DFT results

[GGA-PBEsol] InNbO4 in P2/c, (001) surface, 5.1 Å film: mean distance to the nearest neighbour = 1.896 Å, distance between the film's outermost nuclei = 4.251 Å, shortest distance between two atoms = 1.789 Å
[r²SCAN] Fe3PtNi3 (100) surface in I4mm, No. 107, d_slab = 5.1 Å: mean distance to the nearest neighbour = 2.422 Å, shortest distance between two atoms = 2.350 Å
[GGA-PBEsol] ZrCo2As2 (100) surface in P4/nmm, No. 129, d_slab = 5.9 Å: mean distance to the nearest neighbour = 2.366 Å, distance between the film's outermost nuclei = 4.822 Å, shortest distance between two atoms = 2.197 Å
[r²SCAN] Ti2TaSb (110) surface in P4/mmm, No. 123, d_slab = 4.9 Å: mean distance to the nearest neighbour = 2.704 Å, distance between the film's outermost nuclei = 3.300 Å, shortest distance between two atoms = 2.619 Å
[r²SCAN] Ir2Pd3 (10-11) surface in R-3m, No. 166, d_slab = 4.7 Å: mean distance to the nearest neighbour = 2.554 Å, distance between the film's outermost nuclei = 4.430 Å, shortest distance between two atoms = 2.486 Å
[HSE] B8 barium oxide (11-20) surface, d_slab = 3.7 Å: mean distance to the nearest neighbour = 2.524 Å, distance between the film's outermost nuclei = 1.972 Å, shortest distance between two atoms = 2.524 Å
[r²SCAN] NiCu4Al5 (101) surface in P4/mmm, No. 123, d_slab = 11.6 Å: mean distance to the nearest neighbour = 2.493 Å, distance between the film's outermost nuclei = 10.69 Å, shortest distance between two atoms = 2.419 Å
[r²SCAN] vanadium monoboride (110) surface in I41/amd, No. 141, d_slab = 4.2 Å: mean distance to the nearest neighbour = 1.956 Å, distance between the film's outermost nuclei = 3.043 Å, shortest distance between two atoms = 1.749 Å
[HSE06+D3] ordered InSe0.75S0.25 in P2/m, No. 10, two-dimensional crystal, 2 layers thick: mean distance to the nearest neighbour = 2.595 Å, height between the outermost atoms = 13.79 Å, mean spacing of the layers = 8.492 Å
[GGA-PBEsol] Pt2Au, (0001)-cut slab, around 14 Å thick, {111} surface in the parent cubic setting, substitutional Pd on the outermost Pt sites: mean distance to the nearest neighbour = 2.785 Å, height between the outermost atoms = 11.58 Å, distance from a replaced site to the nearest atom of the rest of the film = 2.803 Å
[r²SCAN] CdHg4STe4 in Imm2, (100) surface, 9.0 Å film: mean distance to the nearest neighbour = 2.685 Å, distance between the film's outermost nuclei = 7.580 Å, shortest distance between two atoms = 2.496 Å
[HSE06+D3] CuTeSeCl in P21/c, No. 14, two-dimensional crystal, 1 ML: mean distance to the nearest neighbour = 2.395 Å, height between the outermost atoms = 2.909 Å, lattice constant a = 4.981 Å, lattice constant b = 7.827 Å
[r²SCAN] HfNi7As2 (100) surface in I4/mmm, No. 139, d_slab = 3.7 Å: mean distance to the nearest neighbour = 2.326 Å, distance between the film's outermost nuclei = 2.778 Å, shortest distance between two atoms = 2.255 Å
[r²SCAN] Co3Pt4Ni2 (100) surface in C2/m, No. 12, d_slab = 7.8 Å: mean distance to the nearest neighbour = 2.498 Å, distance between the film's outermost nuclei = 6.360 Å, shortest distance between two atoms = 2.405 Å
[HSE] KLiCu2Cl4 in I222, (001) surface, 4.0 Å film: mean distance to the nearest neighbour = 2.317 Å, distance between the film's outermost nuclei = 2.645 Å, shortest distance between two atoms = 2.144 Å
[r²SCAN] MnFe3PtNi3 (110) surface in P4mm, No. 99, d_slab = 9.2 Å: mean distance to the nearest neighbour = 2.461 Å, distance between the film's outermost nuclei = 8.107 Å, shortest distance between two atoms = 2.393 Å